Calculated properties

According to r²SCAN+rVV10, Pm-3m PdCu3(100) on Fm-3m Cu(100), fit 2 has a work of separation of 4.17 J/m², a shortest distance across of 2.51 Å and a contact potential of 0.132 eV.